DFT results

Si dangling bond (backed by three O) with added F near the interface of SiO2 on Si(001) under 1.5% biaxial tension, distance from interface 2 into the amorphous SiO2: 3.6 Å by hybrid DFT (HSE06) (remark: one site in one model; the site was built around H, so may be tight; a lower structure may be missing; not checked against measurements) -> fluorine binding energy relative to the interstitial 5.2 Å inside amorphous SiO2, with the Fermi level at the silicon valence band maximum (positive if bound) 4.17 eV, E_B for F relative to F_i 5.2 Å into a-SiO2 (E_F at Si midgap, E_B > 0 bound) 3.73 eV, E_B for F relative to F_i 5.2 Å into a-SiO2 (E_F at Si CBM, E_B > 0 bound) 3.29 eV